DFT results

| formula | symmetry | case | theory | remark | result |
|---|---|---|---|---|---|
| Ti2Pt2S3Se5 | Pm | - | DFT (LDA) | - | electronic DOS in a window of about ±0.4 eV centered on the Fermi energy 0.267 states/eV per atom |
| Mg3PtAl3Ge2 | P-62m | antimony substitutional on germanium, 1/6 substitution | DFT (LDA) | - | electronic DOS in a window of about ±0.4 eV centered on the Fermi energy 0.190 states/eV per atom |
| Hf3Cr3As2P | P-6 | - | HSE03 | - | electronic DOS in a window of about ±0.4 eV centered on the Fermi energy 0.551 states/eV per atom; mixing enthalpy with respect to P-62m HfCrP and P-62m HfCrAs 17.80 meV/atom |
| Y3PtIn5 | P31m | zinc substitutional on indium (9-fold site), 1/15 substitution | DFT-PBEsol | - | electronic DOS in a window of about ±0.4 eV centered on the Fermi energy 0.351 states/eV per atom |
| TiIr6Rh | Fm-3m | Fe substituting for Rh, 1 in 4 | DFT-HSE06 | - | electronic DOS in a window of about ±0.4 eV centered on the Fermi energy 0.580 states/eV per atom; spin polarisation near the Fermi level -10.00 %; maximum site-projected spin moment 3.576 μB |
| HfCo4Al3 | P4/mmm | neutral cobalt antisite on the hafnium site, 32-atom simulation cell | DFT-PBEsol | - | electronic DOS in a window of about ±0.4 eV centered on the Fermi energy 0.660 states/eV per atom; spin polarisation near the Fermi level -1.58 %; maximum site-projected spin moment 1.471 μB |
| Ta3Ga2N | P4132 | - | r²SCAN+SOC | doubtful: the average over energy may be far from the value at the Fermi level itself, and can even change the other way | electronic DOS in a window of about ±0.4 eV centered on the Fermi energy 0.378 states/eV per atom |
| HfZr2TiN4 | P3m1 | neutral nitrogen vacancy (next to 2 N, 3 Ti and 3 Zr), 32-atom simulation cell | HSE03 | - | electronic DOS in a window of about ±0.4 eV centered on the Fermi energy 0.294 states/eV per atom |
| Zr2Cu2GeSiP2 | P-4m2 | neutral P-on-Ge antisite, 32-atom cell | MS-PBEl | - | electronic DOS in a window of about ±0.4 eV centered on the Fermi energy 0.212 states/eV per atom |
| LaIr4B4 | P42/n | neutral boron vacancy, 36-atom simulation cell | DFT-r2SCAN | - | electronic DOS in a window of about ±0.4 eV centered on the Fermi energy 0.351 states/eV per atom |
| δ-Pd2Al3 | P-3m1 | arsenic substitutional on aluminum (11-fold site), 1/27 substitution | DFT-PBEsol | - | electronic DOS in a window of about ±0.4 eV centered on the Fermi energy 0.251 states/eV per atom |
| Ti3Al7 | P-1 | neutral aluminum antisite on the titanium site (next to 10 Al and 2 Ti), 30-atom simulation cell | DFT-r2SCAN | - | electronic DOS in a window of about ±0.4 eV centered on the Fermi energy 0.437 states/eV per atom |
| Pt2Pd7 | P-31m | - | HSE12 | - | electronic DOS in a window of about ±0.4 eV centered on the Fermi energy 1.102 states/eV per atom |
| YPd4Zn8 | C2/m | neutral zinc vacancy (12-fold site), 26-atom simulation cell | DFT-HSE06 | - | electronic DOS in a window of about ±0.4 eV centered on the Fermi energy 0.377 states/eV per atom |
| MgZnRhO4 | Imma | - | DFT (LDA) | - | electronic DOS in a window of about ±0.4 eV centered on the Fermi energy 0.610 states/eV per atom; spin polarisation near the Fermi level -11.02 %; maximum site-projected spin moment 0.224 μB |
| BaNi3 | P63/mmc | La substituting for Ba, 1 in 8 | HSEsol | - | electronic DOS in a window of about ±0.4 eV centered on the Fermi energy 0.542 states/eV per atom |
| Zr3Fe2Cu | P4/mmm | - | DFT-PBEsol | - | electronic DOS in a window of about ±0.4 eV centered on the Fermi energy 0.840 states/eV per atom |
| MgPtPdAg | Pmmm | neutral silver vacancy, 32-atom simulation cell | DFT-PBEsol | - | electronic DOS in a window of about ±0.4 eV centered on the Fermi energy 0.448 states/eV per atom |
| ZrCoGe | Cmc21 | - | optB88-vdW | - | electronic DOS in a window of about ±0.4 eV centered on the Fermi energy 0.899 states/eV per atom |
| HfZr3MoC5 | R3m | O substituting for C (site 3 of 5), 1 in 15 | r²SCAN+D3(BJ) | - | electronic DOS in a window of about ±0.4 eV centered on the Fermi energy 0.239 states/eV per atom |
| PdTe2 | P-3m1 | Cd substituting for Pd, 16.7% Cd | HSEsol | - | electronic DOS in a window of about ±0.4 eV centered on the Fermi energy 0.366 states/eV per atom |
| Au2Cu3Zn3 | Pmmm | cadmium substitutional on copper (next to 4 Au, 4 Cu and 4 Zn), 1/12 substitution | r²SCAN+rVV10 | doubtful | electronic DOS in a window of about ±0.4 eV centered on the Fermi energy 0.250 states/eV per atom |
| CoSn4 | I41/acd | - | BEEF-vdW | - | electronic DOS in a window of about ±0.4 eV centered on the Fermi energy 0.483 states/eV per atom |
| ZnCr2Te4 | Fd-3m | neutral zinc vacancy, 28-atom simulation cell | DFT (LDA) | - | electronic DOS in a window of about ±0.4 eV centered on the Fermi energy 0.363 states/eV per atom; spin polarisation near the Fermi level 53.25 %; total spin moment per cell 22.53 μB; maximum site-projected spin moment 2.986 μB |
| UMn4P2 | P42/mnm | - | DFT-PBEsol | - | electronic DOS in a window of about ±0.4 eV centered on the Fermi energy 1.506 states/eV per atom |
| Ca2MgZn3 | R-3m | Ga substituting for Zn, 1 in 12 | DFT-r2SCAN | - | electronic DOS in a window of about ±0.4 eV centered on the Fermi energy 0.532 states/eV per atom |
| TaW4Si10 | I4/mmm | - | DFT-HSE06 | - | electronic DOS in a window of about ±0.4 eV centered on the Fermi energy 0.131 states/eV per atom |
| Ag4Cu5 | C2/m | - | r²SCAN-L | - | electronic DOS in a window of about ±0.4 eV centered on the Fermi energy 0.286 states/eV per atom |
| Nb2WSe6 | C2/m | - | HSE06+D3(BJ) | - | electronic DOS in a window of about ±0.4 eV centered on the Fermi energy 0.235 states/eV per atom |
| Ti2Nb5Pd | I4/mmm | - | r²SCAN-L | - | electronic DOS in a window of about ±0.4 eV centered on the Fermi energy 1.447 states/eV per atom |
| Ca2Ir3PtSi4 | C222 | - | DFT-PBEsol | - | electronic DOS in a window of about ±0.4 eV centered on the Fermi energy 0.461 states/eV per atom |
| Pd2CuAl3 | P-3m1 | neutral palladium antisite on the copper site, 36-atom simulation cell | N12 | - | electronic DOS in a window of about ±0.4 eV centered on the Fermi energy 0.236 states/eV per atom |